Calculations on the (Au(Si)–Sb(Si)) defect complex in Si (charge +1, spin 1/2, about Cs symmetry, nucleus: Si with 4 Si at 2.35 to 2.37 Å, 6.07 Å from the atom with the most spin, mean of 2 alike) with DD-PBE0 on HSE06 geometries (remark: the ground state is unsure; the isotropic part lacks core polarization) yield an isotropic hyperfine constant a(²⁹Si) of -14.0 MHz and a ²⁹Si dipolar hyperfine coupling T (A∥ = a_iso + 2T) of -4.38 MHz. Calculations on the (B(Si)–Cl(C)) defect complex in 4H-SiC (4H polytype, charge +1, spin 1/2, on the hexagonal site of C and the quasi-cubic site of Si, about C1 symmetry, nucleus: Si with 4 C at 1.89 to 1.90 Å and 1 Si at 2.64 Å, 2.64 Å from the atom with the most spin) with DD-PBE0 on HSE06 geometries (remark: the isotropic part lacks core polarization) yield an isotropic hyperfine constant a(²⁹Si) of -23.3 MHz and a ²⁹Si dipolar hyperfine coupling T (A∥ = a_iso + 2T) of -1.31 MHz. With HSE06, we obtain for Al on Si's site next to interstitial Li in alpha-quartz SiO2 [P3221] (charge +1, spin 1/2, about C1 symmetry, nucleus: Si with 4 O at 1.59 to 1.69 Å, 1.69 Å from the atom with the most spin) (remark: HSE06, which gave the structure, may spread the hole too far; the isotropic part lacks core polarization) an isotropic hyperfine constant a(²⁹Si) of 29.2 MHz and a ²⁹Si dipolar hyperfine coupling T (A∥ = a_iso + 2T) of 0.61 MHz. Calculations on the (C(N)–Si(N)) defect complex in beta-Si3N4 (charge -1, spin 1/2, on the N site with 3 Si at a mean 1.73 Å and the N site with 3 Si at a mean 1.73 Å, about C1 symmetry, nucleus: Si with 3 N at 1.73 to 1.76 Å and 1 Si at 2.11 Å, with the most spin) with HSE06 (remark: this charge is never the stable one; the isotropic part lacks core polarization) yield an isotropic hyperfine constant a(²⁹Si) of -102 MHz and a ²⁹Si dipolar hyperfine coupling T (A∥ = a_iso + 2T) of -12.4 MHz.